Calculated properties

At the rev-vdW-DF2 level, CH₃F* → CH₃* + F* on Rh(100) (remark: this method missed its lab check; a lower path, on which other bonds change too, may exist) shows an activation energy from the adsorbed reactant of 1.35 eV and a transition-state energy referenced to the vapor-phase reactant of 1.11 eV.

According to optB88-vdW//rev-vdW-DF2, the reaction MoO2(acac)2* → MoO2(CH3C(O)CHC(CH2)O)(acac)* + H* on Mo(321) precovered with 9.0 NH per nm² (1.67 nm² cell, acac: acetylacetonate) (remark: the same calculation in rev-vdW-DF2 missed its lab check on clean surfaces' barriers; the layer rearranges into a higher form than its reference, and a lower one may exist; the search may have missed a lower arrangement of the layer) has an activation energy from the adsorbed reactant of 0.50 eV and a transition-state energy referenced to the vapor-phase reactant of -3.38 eV.